Calculations on a Ga atom (bonded to 4 O and 1 H; to 4 O without the defect; 1.88 Å from the defect) at interstitial H (charge -1; as H on metal; nearest metals In at 1.7 Å, Ga at 1.9 Å, Zn at 2.9 Å, Ga at 3.0 Å and Ga at 3.2 Å) in amorphous In-Ga-Zn oxide (In:Ga:Zn = 3:1:2) with HSE06 on r2SCAN geometries (remark: such values missed their lab check; a learned potential made the glass; usually not the lowest form at this charge) yield a ⁷¹Ga quadrupole coupling constant (C_Q) of 22.5 MHz.
With r2SCAN, we obtain for interstitial O at the Σ3 (112)[1-10] symmetric tilt grain boundary in fluorite CoSi2 (1 solute atom per 1.04 nm²) (remark: not checked against measurements; the fracture surfaces are metastable) a Δ(2γ_int) per solute atom in the Rice-Wang model, solute at its most stable site on either fracture surface (negative = embrittling) of -1.42 eV, a change in work of separation per unit area (solute at its most stable site on either fracture surface) of -0.22 J m-2 and a free-surface segregation energy ΔE_seg^FS in CoSi2, relative to the solute on an interstitial bulk site, for the most stable site on either fracture surface (negative = segregation favored) of -2.70 eV.
With r2SCAN+rVV10, we obtain for one triplet O2 molecule in a-Si4O5N2 (most favorable site in one cell, center to nearest glass atom 2.77 Å before insertion, shortest contact after insertion 2.81 Å for O–O) (remark: not checked against measurements; a learned potential made the glass; the search can miss sites where the gas takes an electron or reacts) an E_sol (vs. free gas, < 0 if bound) of -0.22 eV and a zero-point energy correction to the solution energy of 0.03 eV.
Calculations on atomic H adsorbed on Rh(111) precovered with 6.0 H per nm² (1.01 nm² cell) with r2SCAN+rVV10//rev-vdW-DF2 (remark: the same calculation in rev-vdW-DF2 missed its lab check on clean surfaces; the slab's lower magnetic state isn't used) yield an E_f [reference species: H2(g)] of -0.60 eV and an adsorption energy relative to that on the clean surface (positive = destabilized) of 0.03 eV.